Computed values

At the rev-vdW-DF2 level, Fe2AsI in R3m, rhombohedral (1.5 GPa) shows a change in volume of -6.910 %.

At the r²SCAN level, TiMo5Ge2 in P-4m2, tetragonal (8 GPa) shows a change in volume of -3.144 %.